Simulation summary

AgHgVO4 (Fdd2) / r2SCAN / shear modulus G: 14 GPa / E: 40 GPa
MnFeNi4Rh2 (P4mm) / r2SCAN / shear modulus G: 103 GPa / E: 265 GPa
tetragonal Ca₃Ru₄Si₄ (No. 139) / r2SCAN / E_form: -0.7 eV atom⁻¹
triclinic Hf₉C₂N₈ (No. 2) / r2SCAN / density: 12.42 g cm⁻³ / energy above the lowest-energy combination of other phases: 2 meV per atom / cohesive energy: 7.59 eV atom⁻¹ / density of states at the Fermi level: 0.18 per eV per atom
monoclinic Sc₈WN₁₀ (No. 12) / r2SCAN / magnetic moment: 0.0 Bohr magnetons per atom
orthorhombic Mg₂Pd₇CdB₂ (No. 65) / r2SCAN / magnetic moment: 0.0 Bohr magnetons per atom
monoclinic Mn₆Ge (No. 11) / r2SCAN / bulk modulus B: 79 GPa
rhombohedral HoAl₃ (No. 166), (10-14) facet / r2SCAN / surface formation energy: 1.3 J/m2
monoclinic CuZn₂₃O₂₄ (No. 12), (2 0 1) facet / r2SCAN / surface formation energy: 1.0 J/m2
D88 Ti₅Si₃, (0001) facet / r2SCAN / surface formation energy: 2.1 J/m2
tetragonal Ni₂RuPt (No. 123) / r2SCAN / shear modulus G: 90 GPa / E: 237 GPa
Li2GaRhTi2O8 (P212121) / r2SCAN / E_form: -2.5 eV atom⁻¹